Compound, Space group, Functional, ΔH_mix relative to RuRhFe₂P₄ (Pm) and RuRhCr₂P₄ (Pm) [meV atom⁻¹], Poisson's ratio (Hill), Polycrystalline longitudinal sound velocity [km/s], Polycrystalline transverse sound velocity [km/s], Debye temperature from elastic wave velocities [K]
RuRhCrFeP₄, Pm, PBEsol, 8.479, 0.287, 7.019, 3.834, 551.5